r²SCAN gives MgAlSi in Cmcm, #63 a net spin moment of 0.00 Bohr magnetons per atom.

r2SCAN+rVV10, from the optical spectrum gives SrIr2Si2 in I4/mmm, #139 a free-carrier plasma energy of 4.25 eV.

r2SCAN+rVV10 gives PbSb2Te4 in R-3m a formation energy of -0.23 eV atom⁻¹.

Boltzmann equation in PET-MAD, on a structure that the potential relaxed and DFT didn't predicts that K3Ca2Sb3 in I4cm (temperature: 300) has a mean phonon thermal conductivity κph at room temperature from the Peierls-Boltzmann equation with a learned interatomic potential of 0.48 W/m·K, a maximum directional lattice thermal conductivity κ_lat at room temperature (BTE with MLIP force constants) of 0.55 W/m·K, a lowest directional lattice thermal conductivity at room temperature from the Boltzmann transport equation with a machine-learning interatomic potential of 0.34 W/m·K, a lattice thermal conductivity anisotropy ratio κ_max/κ_min at room temperature (BTE, machine-learned potential) of 1.59, an isotopically pure mean κL at room temperature (MLIP, BTE) of 0.48 W/m·K and an average phonon broadening relative to mode frequency at room temperature from the BTE with a machine-learning force field of 6.8 %.